DFT results

According to DFT-PBEsol, DyTi2InGa3 (Fmm2, #42) has a mean distance from In to its 9 nearest neighbours of 2.870 Å. At the DFT (LDA) level, the point defect Bi_Mn in L12 MnPt3 (Pm-3m, #221) (substituted fraction x = 1/8) (remark: doubtful) shows a density of states within about 0.4 eV of the Fermi level of 0.803 states/eV per atom. At the r²SCAN+rVV10 level, Mo substituting for Ni in NiSi (Pmmn) (1 in 16) shows a substitution energy of 1.04 eV. At the DFT-PBEsol level, the (110) surface plane of V2MoFe (Fm-3m, #225) (thickness t = 6.2 Å) shows a density of states within about 0.2 eV of the Fermi level of 1.086 states/eV per atom. According to DFT-HSE06, the (010) surface of Sn3Si6C (Imm2) (5.9 Å film) (remark: doubtful) has a work function of 4.71 eV. Measurements on Bi2Se3 (R-3m) find a band gap of 0.27 eV (tetradymite, 298 K). According to r²SCAN+rVV10, rhombohedral Bi2Se3 has a calculated widest gap near the Fermi level of 0.624 eV and a calculated gap between filled and empty levels of 0.624 eV. According to r²SCAN+rVV10, the (11-20) surface of ZrNbCGe (P-3m1) (4.9 Å film) has a work function of 3.70 eV. According to HSE06+D3(BJ), HfZr2S2Te2Se2 (Cm, #8) has a calculated band gap of 0.00 eV. According to MACE-MPA-0 (machine-learned potential), TiCoRhAl (I-4m2, #119) has a shear modulus (Hill average) of 70.80 GPa, a Young's modulus (Hill average) of 189.2 GPa, a Poisson's ratio (Hill average) of 0.336, a longitudinal speed of sound in a polycrystal of 6.269 km/s, a transverse speed of sound in a polycrystal of 3.114 km/s and an elastic Debye temperature of 437.4 K. At the DFT-r2SCAN level, Ti10Mn8FeRu (I4/mmm, #139) (remark: doubtful) shows a net magnetic moment of 0.34 μB/atom. According to OFR2, NaLi5O6 (R32, #155) has a mean electron effective mass of 0.68 m_e. According to DFT-HSE06, the neutral point defect In_Y in YAuIn (P31m, #157) (27-atom supercell, elemental reference states) (remark: doubtful: it includes the strain energy of another functional's geometry) has a formation energy of 2.05 eV. According to DFT (LDA), the (110) surface plane of Ti3MoRh2 (P4/mmm, #123) (thickness t = 6.6 Å) has a work function of 4.21 eV. According to DFT-r2SCAN, the (100) surface plane of Ti3Ga (Pmmn, #59) (thickness t = 9.2 Å) has a work function of 4.35 eV. According to DFT-PBEsol, HfTiCu (I4mm, #107) has a volume of 16.4 Å³/atom. According to HSE12s, the (010) surface plane of IrAl3 (Cmcm, #63) (thickness t = 9.5 Å) has a work function of 4.56 eV.